HSE06 hybrid DFT run on indium aluminum arsenide (InAl3As4) (P-43m, No. 215), point defect Cl_As, ordered alloy finished: nearest-neighbor Cl-Al distance (charge state +2) = 2.56 Å, Cl displacement from the ideal lattice site, charge state +2 = 0.16 Å, nearest-neighbor Cl-Al distance (charge state 0) = 2.34 Å, Cl displacement from the ideal lattice site, charge state 0 = 1.08 Å
DD-RSH-CAM run on Al2SbAs (P-4m2, No. 115), point defect Cl_Sb, ordered alloy finished: nearest-neighbor Cl-Al distance (charge state +2) = 2.40 Å, Cl displacement from the ideal lattice site, charge state +2 = 0.41 Å, nearest-neighbor Cl-Al distance (charge state 0) = 2.31 Å, Cl displacement from the ideal lattice site, charge state 0 = 1.06 Å